Calculated properties

BiSnPS6 (R3, rhombohedral) by PBEsol+D3(BJ) (remark: doubtful: it includes the strain energy of another functional's geometry) => energy of formation -0.3 eV per atom
FeCo3Ni3 (P63/m) by r2SCAN => net moment 1.4 μB per atom
Ir2Co3 (I4/mmm) by PET-OMat-S (machine-learned potential) => elastic constant C44 177.6 GPa, Poisson's ratio (Hill average) 0.247, longitudinal speed of sound in a polycrystal 5.196 km/s, transverse speed of sound in a polycrystal 3.010 km/s, elastic Debye temperature 429.1 K
intermetallic TaNb2Mo3 (P2/m, monoclinic) by r2SCAN => calculated band gap 0.0 eV
VCuGa2 (P4/mmm) by optB88-vdW => density of states within about 0.2 eV of the Fermi level 0.363 states/eV per atom, mean Fermi velocity 4.138 10⁵ m/s, shear modulus (Hill average) 69.63 GPa, Young's modulus (Hill average) 177.9 GPa, elastic constant C11 209.6 GPa, elastic constant C12 87.86 GPa
intermetallic Sc2ZrTiCo4 (P4/mmm, tetragonal) by PBEsol => transverse speed of sound in a polycrystal 2.983 km/s, elastic Debye temperature 408.7 K
delafossite ScCuO2 (R-3m, rhombohedral), +3% biaxial strain in the (11-20) plane by r2SCAN (remark: doubtful) => mean electron mass 0.76 electron masses
NaAgGaAlO4 (I-4, tetragonal), I-4 order with 33% unlike pairs by HSE06 => calculated band gap 2.7 eV
Ga3AlAs4 (gallium aluminum arsenide) (Cm, monoclinic) by r2SCAN => energy of formation -0.5 eV per atom
Cu2GaAlS4 (copper gallium aluminum sulfide) (I-4, tetragonal) by r2SCAN => mean electron mass 0.22 electron masses
C8H8OS2 (P-1) by r²SCAN+D3(BJ)-ATM => hole mass (harmonic mean over directions) 4.535 m_e
Fe2CdSi (iron cadmium silicide) (P4/mmm, tetragonal) by PBEsol => longitudinal speed of sound in a polycrystal 5.626 km/s, transverse speed of sound in a polycrystal 3.103 km/s, elastic Debye temperature 442.6 K